Compound, Symmetry, Theory, Electron band mass [m₀]
Nb15MoO40F, C2, r2SCAN, 1.60